Calculations on CuScSnTe3 (Cmcm) with r2SCAN+rVV10 yield a principal component of the electric field gradient at the copper site of 0.58 ×10²¹ V/m², a copper electric field gradient (EFG) asymmetry parameter of 0.46, an absolute value of eQV_zz/h at the copper nucleus of 3.11 MHz, a highest ν_NQR(Cu) of 1.61 MHz, a principal component of the electric field gradient at the scandium site of -1.37 ×10²¹ V/m² and a scandium electric field gradient (EFG) asymmetry parameter of 0.25.
Calculations on KCuAuBr6 (potassium copper gold bromide) (#1) with r2SCAN+rVV10 shifted to the HSE06 gap yield a refractive index in the long-wavelength limit of 2.22, a high-frequency dielectric constant of 4.91, an index of refraction at 589 nm of 2.83, a long-wavelength birefringence of 0.758, a birefringence value (Δn) at λ = 589 nm of 1.836 and a direct absorption onset at α = 1 μm⁻¹ of 2.01 eV.
With r2SCAN+rVV10, we obtain for LaScC (lanthanum scandium carbide) (#59) an interband imaginary permittivity ε″ at 0.5 eV of 29, an interband imaginary permittivity ε″ at 0.75 eV of 21, an interband imaginary permittivity ε″ at 1 eV of 9.9, an interband imaginary permittivity ε″ at 1.25 eV of 14, an interband imaginary permittivity ε″ at 1.5 eV of 13 and an interband imaginary permittivity ε″ at 2 eV of 12.
Calculations on C10H7N3 (#2) with r2SCAN+rVV10 yield an E_above_hull of 245 meV per atom, a cohesive energy of 5.32 eV per atom and a ρ_calc of 1.44 g/cc.
With r2SCAN+U, we obtain for TiNb2O6 (C2) an elastic constant C46 of 0.8 GPa.
With r2SCAN meta-GGA, we obtain for GdTcRhSi2 (I-4m2) a μ_0M of 1.02 T and a spin polarization P at the Fermi energy of -16 %.
Calculations on Ag5GaBr8 (silver gallium bromide) (#119) with r2SCAN+rVV10 yield an average QTAIM charge of Ag of 0.45 e, an average QTAIM charge of Ga of 1.41 e and an average QTAIM charge of Br of -0.46 e.
Calculations on Bi2Ti2O7 (bismuth pyrotitanate) (#46) with HSE06 hybrid DFT yield a calculated E_gap of 3.75 eV. In the lab, Bi2Ti2O7 (Fd-3m) shows a band gap of 3.0 eV.